Simulation summary

Calculations on an adatom of vanadium on free-standing monolayer 2H-WS2 with rev-vdW-DF2 (remark: not checked against measurements) yield a binding energy of the free neutral atom to the sheet (positive if bound) of 2.22 eV.